HISS+SOC predicts that Nb1 O4 Ta1 in R3m has a calculated band gap of 0.0 eV.
HSE12s predicts that O5 Ru4 in Cmcm has a calculated band gap of 0.0 eV.
PBEsol+DMFT gives Bi1 Rh1 Se1 in P213 (under 3 GPa pressure) a calculated band gap of 0.5 eV.
MS-B86bl gives Br1 Ga2 I1 in C2/m (ε_biax = -2.4% in the (001) plane) a calculated band gap of 0.9 eV.
optB88-vdW predicts that O6 Sr3 W1 in Fm-3m (under 3 GPa pressure) has a calculated band gap of 2.9 eV.
sX-LDA gives La2 Mg1 Se6 Si1 in R-3 a calculated band gap of 0.9 eV.
HSE06 gives Nb2Pd3Ag in P4mm a calculated band gap of 0.0 eV.
HSE06 gives Co2 Hf1 Sc2 Zr2 in P1 (+1% uniaxial strain parallel to [100]) a calculated band gap of 0.0 eV.
WC predicts that trigonal BaSi2 in P-3m1 has a calculated band gap of 0.0 eV. When BaSi2 (Pnma) is measured, the band gap is 1.3 eV.
vdW-DF2 predicts that Bi1 Sb1 Te1 in Pnma has a calculated band gap of 0.3 eV.
PBEsol+SOC predicts that UPSe in P4/nmm (+2.4% uniaxial strain along [001]) has a calculated band gap of 0.0 eV.
HISS+SOC predicts that Br1 C6 I2 N3 O6 in C2 has a calculated band gap of 3.4 eV.